Calculated properties

compound	space group	case	theory	remark	result
K + W system (two neutral atoms in free space)	-	most stable electronic state found, E = 0 for the dissociated atoms	scalar-relativistic PBE0	not checked against measurements; lacks spin-orbit coupling, which matters here	energy relative to the separated atoms at R = 2.8 Å -0.731 eV
amorphous InGaZnO4	-	In atom (with a share of the trapped electrons; neighbours O at 2.16, 2.18, 2.43 and 2.59 Å; nearest metal Ga at 2.75 Å; 1.73 Å from the defect) at an O vacancy holding one H (charge -1; as H on metal; the missing O was bonded to 1 In, 1 Ga and 1 Zn; nearest metals Ga at 1.4 Å, In at 1.7 Å, Zn at 2.2 Å, Zn at 3.3 Å and In at 3.5 Å)	r²SCAN ΔSCF	not checked against measurements; a learned potential made the glass; metals trap two of the electrons, and in HSE06 such forms are almost never as stable as charge +1; without the cell's charged background, about 0.2 eV higher per unit of positive charge	In 3d core-level binding energy shift relative to the In average in the defect-free film -0.12 eV
free-standing (011) slab of polar orthorhombic (Pca21) HfO2 with 8 cation layers	-	biaxially strained by +3%, bare surfaces, polar axis [001], surface polarity assigned as cut	r²SCAN+rVV10	not checked against measurements; the film left that phase as it relaxed, and what it became depends on the search	average metal–oxygen bond distance for O bonded to 3 cations at the positively poled surface 2.17 angstrom; mean QTAIM charge of O with 3 nearest-neighbour cations at the polarisation's positive face -1.32 e
gas-phase ion-pair formation e⁻ + HfCl2(OtBu) → HfCl2⁻ + OtBu⁺ (rearranged) + e⁻	-	-	B2GP-PLYP-D3(BJ)//ωB97X-D3(BJ)	not checked against measurements	Eth (thermochemical, 0 K) 10.02 eV
a-InGaZnO (In:Ga:Zn = 5:1:6)	-	In atom (neighbours O at 2.01, 2.09, 2.12 and 2.18 Å; nearest metal Zn at 2.92 Å; 2.03 Å from the defect) at an O vacancy (charge +1; the missing O was bonded to 2 In, 1 Ga and 1 Zn; nearest metals Ga at 1.8 Å, In at 2.0 Å, Zn at 2.4 Å, In at 2.7 Å and In at 3.6 Å)	r²SCAN	not checked against measurements; a learned potential made the glass; this method's Ga and In couplings were 30 to 70% too small in two measured radicals; the isotropic part lacks core polarization; this form is never the stable one in HSE06	isotropic part of the ¹¹⁵In hyperfine tensor 680 MHz; A_min(¹¹⁵In) (hyperfine principal value of smallest magnitude) 631 MHz; ¹¹⁵In hyperfine coupling tensor principal component (intermediate in magnitude) 647 MHz; ¹¹⁵In A-tensor principal value (largest by absolute value) 762 MHz
baddeleyite-type (P21/c) HfO2 with 6.25% Mo substitution and 3.12% charge-compensating vacancies, both as a share of cation sites	-	fully relaxed Hf29Mo2O64 supercell, one special quasi-random structure	r²SCAN+rVV10	not checked against measurements	min(apc, bpc, cpc) 5.081 angstrom; median of the three pseudocubic lattice parameters 5.177 angstrom; longest pseudocubic axis 5.232 angstrom
diamond cubic silicon	Fd-3m	fluorine at an interstitial site next to a substitutional sulfur dopant, charge +1, atom: S with 3 Si at 2.29 to 2.30 Å and 1 F at 2.46 Å, part of the defect	r²SCAN ΔSCF	such values missed their lab check, which had only other elements; one k-point can split like atoms by about 0.3 eV; less sure, as charge may have moved towards the hole	S 2p XPS chemical shift vs. S on the Si site (q = 0) 0.14 eV; final-state screening term in ΔEB(S 2p) relative to S_Si(q = 0) 0.29 eV
4H-silicon carbide	-	oxygen at an interstitial site next to interstitial carbon, lowest formation energy configuration for each q	DD-r²SCAN	not checked against measurements	trap level Et − Ev (+/2+) 1.19 eV; pressure coefficient of the (+2/+1) charge transition level with respect to the valence band edge 4 meV/GPa; pressure coefficient of the (+2/+1) transition level relative to the conduction band, as depth below the CBM -1 meV/GPa